Calculations on In₄NAs₃ [Cm, No. 8] with PET-OMAD-S (machine-learned potential) yield an average volume per atom of 24.5 Å^3/atom.
With DFT-r2SCAN, we obtain for SrNiTeO6 [P312] a static k value of 9.9.